Simulation summary

compound; space group; system; theory; remark; result
In2O3 in the amorphous phase; -; "In atom (bonded to 6 O; 2.72 Å from the defect) at interstitial H (charge +1; as a hydroxyl; nearest metals In at 2.5 Å, In at 2.6 Å, In at 2.7 Å, In at 2.8 Å and In at 3.0 Å)"; HSE06 on r2SCAN geometries; "such values missed their lab check, which had only other elements; a learned potential made the glass"; quadrupole coupling C_Q of ¹¹⁵In -182 MHz
hydroxylated monoclinic HfO2(-111), with 2.3 terminal OH and 2.3 bridging OH per nm²; -; "C atom (bonded to 3 H and O; C-O 1.39 Å) of intact adsorbed Ti(OMe)4, coverage 0.76 per nm²"; r2SCAN+rVV10; a bond of the surface opens; "bond length C-H 1.09 Å; height above the adsorbate-free surface's top heavy atom 3.8 Å"
4H-SiC; No. 186; Er_Si center, 4H, Si(k) site, charge state +1, 2 unpaired electrons, free-carrier scattering neglected, defect concentration 1 × 10²⁰ cm⁻³, directionally averaged; PBEsol (partly with r2SCAN force constants) + T-matrix and Boltzmann transport; "the same calculation in r2SCAN missed its lab check on dopants that give free carriers; leaves out scattering by the defect's spin or reorientation; rough, as its electronic state depends on the k-points; sensitive to a small gap between the defect's levels"; lattice thermal conductivity at 300 K (with only the defect's mass change) 140 W/(m K)
a regular O atom near the interface of Si4O5N2 on Si(001); -; 0.2 Å into the Si from interface 1, total charge +1, reaction: H in a bond of the channel → H on the interface's O; HISS; "one path at one site in one model; an end point may not be fully relaxed; more than one step, with one saddle converged; not checked against measurements"; reverse barrier 1.28 eV